Calculated properties

Compound & Space group & System & Method & Formation energy [eV] \\
\hline
TiTaNbC3 & I4mm & neutral Ti vacancy, 30-atom cell, from the pure elements & PET-OMat-S (machine-learned potential) & 5.44 \\
tetragonal YInV$_{2}$O$_{8}$ & No. 82 & neutral vanadium-site vacancy (v$_{\mathrm{V}}$) (site 1 of 2), 24-atom simulation cell, with respect to the elemental phases & r2SCAN meta-GGA & 15.53 \\
tetragonal Ni$_{6}$TlAlN$_{2}$ & No. 123 & neutral Ni-site vacancy (V$_{\mathrm{Ni}}$) (14-fold site), 40-atom simulation cell, with respect to the elemental phases & PET-OMat-S (machine-learned potential) & 0.83 \\
rhombohedral YSc$_{2}$Ga$_{2}$N$_{5}$ & No. 166 & neutral interstitial H (H$_{\mathrm{i}}$), 30-atom simulation cell, with respect to the elemental phases & r2SCAN meta-GGA & 1.24 \\
rhombohedral Ga$_{3}$AlO$_{6}$ & No. 146 & neutral O-site vacancy (V$_{\mathrm{O}}$) (site 1 of 2), 40-atom simulation cell, with respect to the elemental phases & GGA-PBE & 4.62 \\
orthorhombic In$_{2}$Ga$_{5}$P$_{7}$ & No. 44 & neutral In-site vacancy (V$_{\mathrm{In}}$), 28-atom simulation cell, with respect to the elemental phases & SevenNet-l3i5 (machine-learned potential) & 2.80 \\
monoclinic Hf$_{4}$TiCN$_{4}$ & No. 8 & neutral C antisite on the N site (C$_{\mathrm{N}}$) (site 3 of 4), 30-atom simulation cell, with respect to the elemental phases & GGA-PBE & 1.16 \\
rhombohedral ScNbC$_{2}$ & No. 166 & neutral interstitial O (O$_{\mathrm{i}}$), 28-atom simulation cell, with respect to the elemental phases & GGA-PBEsol & 0.28 \\